Calculated properties

Formula & Space group & Case & Method & Remark & Result & observed \\
\hline
RuPSe & P21/c & - & hybrid DFT (HSE06) & - & computed widest gap near the Fermi level 0.838 eV; computed gap between filled and empty levels 0.838 eV & - \\
cubic potassium metatantalate & - & platinum substitutional on tantalum, substituted fraction x = 1/7 & HSE03 & - & computed widest gap near the Fermi level 2.882 eV; computed gap between filled and empty levels 0.332 eV; net spin moment of the cell 1 μB; largest spin moment on one atom 0.402 μB & undoped KTaO3 (perovskite, Pm-3m): band gap 3.5 eV \\
BaCu2O2 & I41/amd & sulfur substitutional on oxygen, substituted fraction x = 1/12 & BEEF-vdW & - & computed widest gap near the Fermi level 1.597 eV; computed gap between filled and empty levels 1.597 eV & - \\
Ca2LaTaO6 & Pc & - & hybrid DFT (HSE06) & - & computed widest gap near the Fermi level 5.796 eV; computed gap between filled and empty levels 5.796 eV & - \\
CsLaIn2I6 & R3 & - & N12-SX & - & computed widest gap near the Fermi level 3.095 eV; computed gap between filled and empty levels 3.095 eV & - \\
MgCdHg2S4 & I-42m & thallium substitutional on cadmium, substituted fraction x = 1/8 & DFT (PBEsol) & doubtful: the moment doesn't fit the electron count, so bands are partly filled on this k-mesh & computed widest gap near the Fermi level 0.520 eV; computed gap between filled and empty levels 0.000 eV & - \\
Al7P2As3Sb2 & R3m & neutral missing aluminum atom (site 4 of 7), 56-atom supercell & DFT (LDA) & doubtful: the moment doesn't fit the electron count, so bands are partly filled on this k-mesh & computed widest gap near the Fermi level 0.602 eV; computed gap between filled and empty levels 0.000 eV & - \\
Zn3S2Se & P21 & - & hybrid DFT (HSE06) & - & computed widest gap near the Fermi level 2.865 eV; computed gap between filled and empty levels 2.865 eV & - \\